First-principles data

r2SCAN meta-GGA run on V6Cr2Mo3In in Immm, at 9 GPa finished: density of states N(E) averaged over approximately EF ± 0.4 eV = 0.739 states/eV per atom